ωB97M-V//r2SCAN+rVV10 predicts that the etch step (*N)2(*NH)Si(NH2) + HF(g) → (*N)(*NH)SiF(NH2) + *NH (HF breaking the Si-N back bond (to *N), with a neighbouring group of the surface as the proton's relay) on β-Si3N4(0001) passivated by 6.0 NH2 and 6.0 NH per nm² (surface area of 1.50 nm² per cell) (remark: r2SCAN+rVV10 missed its lab check on barriers) has an intrinsic activation energy (relative to the adsorbed reactant) of 1.97 eV and a transition-state energy vs. reactants at infinite separation of 1.35 eV.
r2SCAN+rVV10 predicts that the reaction I* + H* → HI(g) (recombinative desorption) at two top atoms that surface each other across a trough (Si-I and Si-H) on Si(110) surface with all other surface sites capped by H (A = 1.25 nm² per surface cell) (remark: this method missed its lab check on barriers; no saddle was found) has an activation energy of 3.17 eV.
RPBE//r2SCAN+rVV10 gives the etch step (*O)SiF3 + CF4(g) → *OCF3 + SiF4(g) (CF4 breaking the last Si-O back bond; once the site has reacted with 2 HF) on α-cristobalite SiO2(101) surface with 4.9 single silanols/nm² (simulation cell of 1.63 nm²) (remark: r2SCAN+rVV10 missed its lab check on barriers) an energy barrier from the adsorbed reactants to the transition state of 3.66 eV, a relative TS energy (separated reactants = 0) of 3.92 eV, a reverse barrier height measured from the adsorbed product state of 3.54 eV and an overall energy barrier (largest increase from any state to a subsequent one, including desorption) of 3.92 eV.
r2SCAN+rVV10 gives the reaction Si-CH3 + NH3 → Si-NH2 + CH4 of one molecule with one Si-CH3 bond in Si22C22O33H66 supercell representing low-k OSG (SiCOH) with one terminal methyl per Si (averaged over 2 representative bonds) (remark: barely checked against measurements; the glass is a bond-switching model; probably about 0.2 eV too low, to judge by coupled cluster on molecules; the molecule may have easier ways to react; at some sites it includes the molecule's move from another atom, where it may react more easily) a barrier height from the molecule's lowest-energy configuration adjacent to the bond of 2.04 eV.
RPBE//r2SCAN+rVV10 predicts that the etch step (*GeF)(*Si)2SiF + HF(g) → (*GeF)(*Si)SiF2 + *SiH (HF breaking the Si-Si back bond) on F/Si0.5Ge0.5(100)-(2×1) at a coverage of one F on each dimer atom (target Si bound before the step to F at 1.60 Å, Ge at 2.47 Å and two Si neighbours at 2.35 and 2.36 Å, 2.36 Å bond severed, in-plane cell area 1.22 nm²) (remark: r2SCAN+rVV10 missed its lab check on barriers; one random arrangement of the alloy) has an energy barrier from the adsorbed reactants to the transition state of 1.61 eV, a relative TS energy (separated reactants = 0) of 1.48 eV and a reverse activation barrier of 1.87 eV.
rev-vdW-DF2//r2SCAN+rVV10 gives the reaction Mg(C5H5)2(g) → MgC5H5* + C5H5* (dissociative adsorption; MgC5H5 goes to the Ga atom and C5H5 to the P atom) at two top atoms that surface each other across a trough (bare Ga and bare P) on bare GaP(110) (A = 1.25 nm² per surface cell) (remark: r2SCAN+rVV10 missed its lab check on barriers; the saddle covers only part of the step) an activation barrier from the adsorbed state of 0.96 eV, a saddle-point energy relative to the separated reactants of 0.01 eV, a reverse barrier (from the adsorbed state) of 0.28 eV and an effective energy barrier (largest climb from any state to any later state on the path) of 0.96 eV.
RPBE//r2SCAN+rVV10 predicts that the reaction BH3(g) → BH2* + H* (dissociative adsorption; BH2 goes to the Ge atom and H to the Si atom) at the two atoms of one dimer (bare Si and bare Ge) on clean Si0.75Ge0.25(001)-(2×1) surface, pseudomorphically strained to Si (−1.0% strain) (A = 2.36 nm² per surface cell) (remark: r2SCAN+rVV10 missed its lab check on barriers; one random arrangement of the alloy) has an activation barrier from the adsorbed state of 0.15 eV and a saddle-point energy relative to the separated reactants of -1.11 eV.
HSE06-D3(BJ)//r2SCAN+rVV10 gives the reaction SiCl2(g) + CH3* → CH2(SiHCl2)* (insertion in a surface bond) at a surface Si atom on 4H-SiC(0001) with H on all other sites (H bonded to a neighbouring Si, A = 0.98 nm² per cell) (remark: not checked against measurements) an activation barrier from the adsorbed state of 2.12 eV, a saddle-point energy relative to the separated reactants of 1.56 eV, a barrier for the reverse reaction of 3.29 eV and an effective energy barrier (largest climb from any state to any later state on the path) of 2.12 eV.
HSE06-D3(BJ)//r2SCAN+rVV10 predicts that the reaction Al(CH3)3(g) → Al(CH3)2* + CH3* (dissociative adsorption) at two bonded surface atoms (bare Ge and bare Ge) on Ge(110) surface with all other surface sites capped by H (A = 1.36 nm² per surface cell) (remark: r2SCAN+rVV10 missed its lab check on barriers; the saddle may be that of another motion) has an activation barrier from the adsorbed state of 0.05 eV, a saddle-point energy relative to the separated reactants of -0.78 eV, a barrier for the reverse reaction of 1.33 eV and an effective energy barrier (largest climb from any state to any later state on the path) of 0.05 eV.
r2SCAN on r2SCAN+rVV10 geometries predicts that the reaction Si-H + H2O → Si-OH + H2 of one molecule with one Si-H bond in a-Si:H with 10 at.% H (H12Si108 model) (at one 1.5 Å bond picked for a low product, with the attacked Si bonded to 1 H and 3 Si, and the leaving H to 1 Si) (remark: barely checked against measurements; a learned potential made the glass; probably about 0.2 eV too low, to judge by coupled cluster on molecules) has a barrier height from the molecule's lowest-energy configuration adjacent to the bond of 1.41 eV.
ωB97M-V//r2SCAN+rVV10 gives the ligand transfer F* + Hacac → acac* + HF, which hands acac to a top Hf atom (originally bonded to 6 F) on amorphous HfF4 (surface area of 1.39 nm² per cell) (remark: r2SCAN+rVV10 missed its lab check on barriers; a higher saddle may lie on the way; one site of one small amorphous model) an intrinsic activation energy (relative to the adsorbed reactant) of 0.80 eV, a transition-state energy vs. reactants at infinite separation of -1.02 eV, an Ea,rev (from the adsorbed products) of 0.22 eV and an overall barrier including desorption (largest rise from any state to a later one) of 0.93 eV.
optB88-vdW//r2SCAN+rVV10 predicts that the reaction Si(nBu)(OH)3 → C4H11O3Si* + H* (by O-H scission; Si(nBu)(OH)3 = butyltrihydroxysilane) on bare Mo(110) slab (A = 1.12 nm² per cell) (remark: r2SCAN+rVV10 missed its lab check on barriers) has an Ea from the adsorbed state of 0.38 eV and an ETS − E(separated reactants) of -1.36 eV.
rev-vdW-DF2//r2SCAN+rVV10 predicts that the reaction C3H9Si* + H2O → C3H10OSi + H* at a full inhibitor layer of (dimethylamino)trimethylsilane (bound by SiMe3(NMe2) + H* → SiC3H9* + C2H7N; 3.9 per nm²) on OH-terminated amorphous Ta2O5 (4.7 OH nm⁻²) (A = 1.27 nm² per cell) (remark: r2SCAN+rVV10 missed its lab check on layers' densities and losses; a higher saddle may lie on the way; one patch of a glass that a learned potential made; the slab has a lower form) has an Ea from the adsorbed state of 1.71 eV and an ETS − E(separated reactants) of 1.05 eV.
HSE06-D3(BJ)//r2SCAN+rVV10 predicts that the reaction SiMe3(NMe2) → SiMe3* + NMe2* (dissociative adsorption) on bare rutile SnO2(110) (1.29 nm² cell) (remark: r2SCAN+rVV10 missed its lab check on barriers; a spin crossing wasn't calculated; sensitive to the slab's thickness; the path was followed in a higher electronic state) has an activation barrier from the adsorbed state of 0.83 eV, a saddle-point energy relative to the separated reactants of -0.99 eV and an effective energy barrier (largest climb from any state to any later state on the path) of 0.83 eV.
PBE0-D3(BJ) on r2SCAN+rVV10 geometries predicts that the reaction Si-C + NH3 → Si-NH2 + H-C of one molecule with one Si-C bond in H-free a-SiO_xC_y with 9 at.% C (cell composition Si42C10O64) (at a 1.89 Å scissile bond chosen as representative, where the attacked silicon has 3 O and 1 C ligands and the leaving carbon binds 4 Si, its other bonds at 107°, 114° and 117° to this one) (remark: barely checked against measurements; the glass is a bond-switching model; other bonds change too; probably about 0.2 eV too low, to judge by coupled cluster on molecules; includes the molecule's move from another atom, where it may react more easily) has a barrier height from the molecule's lowest-energy configuration adjacent to the bond of 2.84 eV.
rev-vdW-DF2//r2SCAN+rVV10 predicts that the ligand transfer F* + Zn(CH3)2 → CH3* + ZnF(CH3), which hands CH3 to a top Hf atom (originally bonded to 5 F and 3 O) on fluorinated monoclinic HfO2(-111), with 18.3 F per nm² (1.31 nm² cell) (remark: r2SCAN+rVV10 missed its lab check on barriers; a lower path may exist; the starting site has a lower form; the surface is metastable, as it has a lower form) has an intrinsic activation energy (relative to the adsorbed reactant) of 0.87 eV, a transition-state energy vs. reactants at infinite separation of 0.57 eV, an Ea,rev (from the adsorbed products) of 0.89 eV and an overall barrier including desorption (largest rise from any state to a later one) of 1.52 eV.
RPBE//r2SCAN+rVV10 predicts that the reaction C4H9S* → C4H9* + S* at a full inhibitor layer of butanethiol (bound by BuSH → C4H9S* + ½ H2; 6.1 per nm²) on bare Cu(111) slab (A = 1.48 nm² per cell) (remark: r2SCAN+rVV10 missed its lab check on layers' densities and losses) has an activation barrier of 1.61 eV.
r2SCAN+rVV10 predicts that the reaction C5H13O2Si* + H2O → C5H14O2Si + OH* at a full inhibitor layer of trimethoxy(propyl)silane (bound by Si(nPr)(OMe)3 → SiC5H13O2* + CH2O* + ½ H2; 2.0 per nm²) on bare W(110) slab (A = 1.48 nm² per cell) (remark: this method missed its lab check on layers' densities and losses; a higher saddle may lie on the way; the reference surface relaxed to a lower form) has an Ea from the adsorbed state of 0.28 eV and an ETS − E(separated reactants) of -0.12 eV.
r2SCAN+rVV10 predicts that the reaction O-H* + SiMe3(NHSiMe3) → O-SiMe3* + SiMe3(NH2) (first ligand exchange) on hydroxylated α-Al2O3(0001) with 15.3 bridging OH/nm² (A = 1.37 nm² per surface cell) (remark: this method missed its lab check on barriers) has an activation barrier from the adsorbed state of 2.15 eV, a saddle-point energy relative to the separated reactants of 1.35 eV, an activation energy of the reverse reaction starting from the adsorbed products of 2.32 eV and an overall energy barrier including desorption (largest rise from any state to a later one) of 2.15 eV.
RPBE//r2SCAN+rVV10 predicts that the etch step SOCl2(g) → Cl (on 3 Mo) + SOCl (near the surface, with no covalent bond to it) (SOCl2 breaking its S-Cl bond) on monolayer MoS2, with one top S in 16 missing (simulation cell of 1.40 nm²) (remark: not checked against measurements; the path was followed in a higher electronic state) has an energy barrier from the adsorbed reactants to the transition state of 0.40 eV, a relative TS energy (separated reactants = 0) of 0.65 eV, a reverse activation barrier of 0.58 eV and an overall reaction barrier, taken as the greatest climb from any state to one after it of 0.65 eV.
r2SCAN+rVV10 predicts that the reaction B-N + HF → B-F + H-N of one molecule with one B-N bond in threefold-coordinated (sp²) amorphous BN (single 1.46 Å bond picked for low TS energy, attacked B 3-fold coordinated by N, leaving N 3-fold coordinated by B with its other bonds at 95° and 139° to this one) (remark: barely checked against measurements; the glass is a bond-switching model; probably about 0.2 eV too low, to judge by coupled cluster on molecules; the highest of 2 saddles; next to no barrier is left with zero-point energy) has a barrier height from the molecule's lowest-energy configuration adjacent to the bond of 0.04 eV.
r2SCAN+rVV10 predicts that the reaction MoCl5 → MoCl4* + Cl* at a full inhibitor layer of acetylacetone (enol) (bound by Hacac → C5H7O2* + H*; 2.6 per nm²) on bare C54-phase TiSi2(001) (A = 1.57 nm² per cell) (remark: not checked against measurements; an unconfirmed saddle; the adsorbed precursor is ionized, so this holds only at about one per cell; the inhibitors move aside, over an unknown barrier; the slab has a lower form) has an Ea from the adsorbed state of 0.05 eV.